DFT results

| compound | case | theory | remark | result |
|---|---|---|---|---|
| free-standing α-PbO₂-type (Pbcn) GeO₂(001) slab with 2 cation layers | pristine surface, indexed using lattice parameters 4.3, 5.3 and 4.8 Å | one-shot HSE06 on r²SCAN+rVV10 orbitals and geometries | not checked against measurements; the film left that phase as it relaxed, and what it became depends on the search | surface excess energy per unit area relative to the parent crystal, averaged over both sides 0.743 J m-2; relative energy with respect to the bulk rutile phase (P42/mnm) 646.6 meV per cation |
| F at an interstitial site in amorphous In-Zn oxide (In:Zn = 1:1 at. ratio) | at a site where it rests at charge -1 as a fluoride ion, with F bonded to Zn at 2.18 Å, In at 2.22 Å, In at 2.36 Å, In at 2.46 Å, Fermi level at the conduction band minimum, against ½F2 | HISS | a learned potential made the glass; not checked against measurements; one site in one model | formation energy at charge -1 -3.95 eV |
| H abstraction from adsorbed cyclopentadiene by the Ru(10-11) surface to form Cp(ads) and H(ads) | - | harmonic transition-state theory on RPBE//rev-vdW-DF2 | - | 200 °C forward rate constant, log10(k/s⁻¹) 10.9; 300 °C forward rate constant, log10(k/s⁻¹) 11.4; 400 °C forward rate constant, log10(k/s⁻¹) 11.7; log₁₀(k_−1/s⁻¹), reverse step, per site with θ = 1 for each reacting adsorbate, T = 300 °C 4.9; log10 of the reactive sticking coefficient at 300 °C 0.0 |
| isolated neutral Be–Be diatomic system | lowest-energy state found, separate α and β spatial orbitals | scalar-relativistic Hartree-Fock | unlike r2SCAN's | twice the total spin projection (2S_z) at 1.8 Å 0.00 |
| single Nb atom on freestanding pristine hexagonal bilayer SiO₂ | adsorption minimum, periodically repeated 84-atom sheet | r²SCAN+rVV10 | - | highest occupied eigenvalue aligned to the electrostatic vacuum potential on the atom's side -3.36 eV; LUMO energy relative to the vacuum level on the atom's side -2.59 eV |
| formation of acac_ads and H_ads from Hacac_ads on the Rh(211) slab | Hacac: acetylacetone (enol), acac: acetylacetonate | r²SCAN+rVV10//rev-vdW-DF2 | not checked against measurements; the slab's lower magnetic state isn't used | reaction energy with each species adsorbed separately -0.34 eV |
| reduced-density amorphous InGaZnO₄ (ρ = 5.53 g cm⁻³) | O atom (bonded to 2 In, 1 Ga and 1 Zn; 3.54 Å from the defect) at an O vacancy holding one H (charge +1; as H on metal; the missing O was bonded to 2 In and 1 Zn; nearest metals In at 1.9 Å, In at 2.0 Å, In at 3.2 Å, Zn at 3.4 Å and In at 3.4 Å) | HSE06 on r²SCAN geometries | such values missed their lab check; a learned potential made the glass; includes a lasting rearrangement of the glass | C_Q(¹⁷O) 2.23 MHz |
| the gas-phase reaction GaBr2 → GaBr + Br | - | ωB97M-V//PBE0-D3(BJ) | not checked against measurements | bond-breaking enthalpy at 298 K 137.1 kJ mol⁻¹; G(products) − G(reactants) at 298 K and 1 bar 106 kJ mol⁻¹; G(products) − G(reactants) at 500 K and 1 bar 85 kJ mol⁻¹; G(products) − G(reactants) at 700 K and 1 bar 63 kJ mol⁻¹ |
| layered hexagonal Ga₀.₇₅Sc₀.₂₅N held planar, containing substitutional oxygen on 6.25% of anion sites compensated by vacancies on 2.08% of cation sites | relaxed lattice parameters and positions (zero stress), one Ga₃₅Sc₁₂N₄₅O₃ SQS, no configurational averaging | r²SCAN | not checked against measurements | ΔE vs. wurtzite (B4) 254.5 meV per formula unit |
| gas-phase reaction Ga(NEtMe)3 + NH3 → Ga(NH2)(NEtMe)2 + HNEtMe | - | ωB97M(2)//PBE0-D3(BJ) | not checked against measurements; the saddle lies below the separated products; the reactants first form a complex; the barrier from the reactants' complex may be much higher | enthalpy of activation, ΔH‡, at T = 298 K for a single step, with separated reactants as the zero of enthalpy -5.3 kJ mol⁻¹ |
| free-standing (001) slab of monoclinic (P21/c) HfO₂ with 6 cation layers | HF uptake: 1 per 26 Å² per face | HSE06 on r²SCAN+rVV10 geometries | not checked against measurements; sensitive to the arrangement of H; the k-mesh can miss a band edge | bulk-referenced electron affinity (average of the two surfaces) 2.96 eV |
| 1L-WS₂ on 2L-MoS₂ (AbA BaB AbA stacking) | sites labeled bottom to top, uppercase for anions and lowercase for cations, strained to the same lattice parameter | r²SCAN+rVV10 | not checked against measurements | transferred electron density Δn from layer 1 (lower) to layer 2 (upper) -0.07 ×10¹² cm⁻²; transferred electron density Δn from layer 2 (lower) to layer 3 (upper) -0.87 ×10¹² cm⁻² |
| pristine RuAl(110) | surface Al atom (bonded to 6 Ru and 3 Al, and to Ti of the adsorbate; level with the adsorbate-free surface's top heavy atom) beside intact adsorbed Ti(NMe2)4, coverage = 1.00/nm2 | r²SCAN ΔSCF on r²SCAN+rVV10 geometries | its lab check passed, but had no case like this | Al 2p3/2 binding energy shift relative to the substrate peak 0.31 eV; Al 2p3/2 CLS in the initial-state approximation, relative to the substrate peak 0.49 eV; ΔBE_final(Al 2p3/2) vs. substrate peak -0.18 eV |
| a-In–Ga–Zn–O with cation ratio In:Ga:Zn = 1:2:1 | O atom (bonded to 2 In and 2 Zn; 3.00 Å from the defect) at interstitial H (charge -1; as a hydroxyl; nearest metals Zn at 2.3 Å, Ga at 2.4 Å, Zn at 2.9 Å, In at 2.9 Å and Ga at 3.0 Å) | LAK on r²SCAN geometries | such values missed their lab check; a learned potential made the glass; metals trap two of the electrons, and in HSE06 such forms are almost never as stable as charge +1; includes a lasting rearrangement of the glass | C_Q(¹⁷O) 2.36 MHz |
| corundum (alumina) | Oᵢ center, charge -1, spin 1/2, about C2 symmetry, nucleus: Al with 6 O at 1.86 to 2.03 Å, 2.48 Å from the atom with the most spin, mean of 2 alike | PBEsol on HSE06 geometries | this charge is never the stable one; the isotropic part lacks core polarization | a_iso(²⁷Al) -4.16 MHz; axial hyperfine coupling constant b of ²⁷Al with A∥ = a + 2b 0.87 MHz |
| product complex of the gas-phase ligand exchange TiCpCl3 + AlH3 → TiHCpCl2 + AlH2Cl | multiplicity: singlet | ωB97X-D3(BJ) | - | entropy change from the isolated reactants at 298 K and 1 bar -170.9 J/(mol K); Ti···Al separation in the additional bonding contact between the reactants 2.92 Å; Mayer bond order of the extra titanium–aluminum bond connecting the two reactant fragments 0.25; Ti···H separation in the additional bonding contact between the reactants 1.82 Å; Mayer bond order of the extra titanium–hydrogen bond connecting the two reactant fragments 0.46; Cl···Al separation in the additional bonding contact between the reactants 2.22 Å |
| amorphous Si₃N₄ slab bearing 4.3 NH₂ and 4.3 NH per square nanometer of surface | band of the symmetric N-H stretch of hydrogen-bonded NH2 bonded to Si (mixed with the antisymmetric N-H stretch of weakly hydrogen-bonded NH2 bonded to Si; one mode per cell), cell covering 1.2 square nanometres | r²SCAN+rVV10 | not checked against measurements; one small patch, and a learned potential made the glass | IR intensity per cell with the field normal to the surface 0.5 km/mol |
| Σ33 (225)[1-10] symmetric tilt grain boundary in fcc Cu | - | r²SCAN | this method missed its lab check; may include another fault beside the boundary; a lower structure may exist; may depend on the cell's size | grain-boundary energy γGB 0.683 J m-2; excess volume per unit interface area 0.17 Å |
| reaction RhCl₃* + AlH₂* → AlH₂Cl* + RhCl₂* on the Al/Rh-terminated RhAl(110) surface | - | rev-vdW-DF2 | this method puts whole depositions too far uphill | reaction energy with each species adsorbed separately -1.50 eV |
| amorphous SiO₂ surface bearing 1.4 free OH groups per square nanometer | etch step (*O)SiF3 + HF(g) + H2O(g) → *OH + H2O(g) + SiF4(g) (HF breaking the last Si-O back bond, with H2O as the proton's relay; once the site has reacted with 2 HF), initial coordination shell of the reacting Si: 3 F at 1.56, 1.57 and 1.58 Å plus 1 O at 1.59 Å, scissile bond 1.59 Å, supercell area 1.45 nm² | HSE06-D3(BJ)//r²SCAN+rVV10 | r2SCAN+rVV10 missed its lab check on barriers; a higher saddle may lie on the way; one patch of a glass that a learned potential made; one site of one small amorphous model; the saddle covers only a later part of the step; the saddle covers only part of the step; the surface is metastable, as it has a lower form | reverse activation energy relative to the adsorbed products 0.51 eV |
| tetragonal rutile tin dioxide | (In_{Sn}–Hᵢ) defect complex, charge 0, C1 symmetry, local vibrational mode: the highest of 3, mainly a stretch of O-H | PBEsol at r²SCAN's lattice | - | wave number within the harmonic approximation 3116 cm^-1 |
| O adatoms on the Si-terminated (011) surface of MnP-type RhSi (axes b < a < c) | 1.58 nm² of surface per periodic cell | optB88-vdW//rev-vdW-DF2 | not checked against measurements; the surface itself rearranges; at best metastable in rev-vdW-DF2; lies above a mixture of thinner and denser layers in rev-vdW-DF2; may be far too high, as forms that rebuild the surface were set aside | adlayer formation energy per adsorbate at 12.6/nm², with gas-phase O₂ as the reference state -2.60 eV |
| clean (110) surface of molybdenum | C atom (in C8H13Pt; bonded to 3 H and Pt) of the adsorbed product of the step Pt(MeCp)Me3 → Pt(MeCp)Me2* + Me*, coverage = 0.89/nm2 | r²SCAN+rVV10 | the product may have lower forms | shortest C–H bond 1.09 Å; distance from C to its farthest bonded H neighbor 1.10 Å; d(C–Pt) 2.11 Å; height z (z = 0 at the top heavy atom of the adsorbate-free surface) 4.2 Å |
| substitutional Cl at the O site in a-InGaZnO with In:Ga:Zn = 4:1:1 | - | r²SCAN | a learned potential made the glass; not checked against measurements; the sites that gave a value needn't be typical | standard deviation σ of the site-resolved reaction energies for filling oxygen vacancies of charge +2 from ½Cl₂ to give defects of charge +1 with the Fermi level at the bottom of the conduction band 0.69 eV |